{"compound": "Si0.5Ge0.5(100)-(2×1), with one H on each dimer atom", "system": "etch step (*Ge)(*GeH)(*Si)SiH + Cl2(g) → (*Ge)(*Si)SiHCl + *GeHCl (Cl2 breaking the Si-Ge dimer bond), at a site where one Si atom starts bonded to H at 1.49, Si at 2.36, Ge at 2.40, Ge at 2.45 Å, 1.22 nm² cell", "method": "transition-state theory on HSE06-D3(BJ)//r2SCAN+rVV10", "remark": "r2SCAN+rVV10 missed its lab check on barriers; a lower path may exist; one random arrangement of the alloy", "base-10 logarithm of the forward rate per unoccupied site in s⁻¹, from the gas at 1 Torr, 25 °C": -1.7, "base-10 logarithm of the forward rate per unoccupied site in s⁻¹, from the gas at 1 Torr, 250 °C": 0.3, "base-10 logarithm of the forward rate per unoccupied site in s⁻¹, from the gas at 1 Torr, 600 °C": 1.5, "common logarithm of the elementary-step rate constant in s⁻¹ at 25 °C, referenced to the adsorbed state": 4.4, "common logarithm of the elementary-step rate constant in s⁻¹ at 250 °C, referenced to the adsorbed state": 7.9, "common logarithm of the elementary-step rate constant in s⁻¹ at 600 °C, referenced to the adsorbed state": 9.7}